Calculated properties

When ordered Cd0.75Hg0.25S (Cm, no. 8) is calculated with DFT (PBEsol), the mass per unit volume is 5.560 g/cc, the average distance from each atom to its closest neighbor is 2.523 angstrom, the unit cell dimension a is 15.24 angstrom, the lattice parameter b is 4.134 angstrom, the c-axis lattice parameter is 7.151 angstrom and the angle β between the conventional lattice vectors a and c is 118.0 degrees.